Simulation summary

With DFT-HSE06, we obtain for Sn substituting for Sb in B5As3Sb2 (space group C2) (1 in 6) a computed widest gap near the Fermi level of 1.419 eV and a computed gap between filled and empty levels of 0.000 eV.
With DFT-r2SCAN, we obtain for La₂Rh₄ZnGe₃ (space group P4̄m2, #115) a lattice constant a of 4.254 Å and a lattice constant c of 10.24 Å.
Calculations on the (101̄0) surface of Ta₂PdAl₃ (space group P6₃/mmc, #194) (film 4.5 angstroms in thickness) with r²SCAN+SOC yield a density of states within about 0.2 eV of the Fermi level of 0.865 states/eV per atom.
Calculations on the (112̄0) surface of MgCd₂Se₂Te (space group P3m1, #156) (film 8.7 angstroms in thickness) with DFT-r2SCAN yield an ionization energy of 5.89 eV.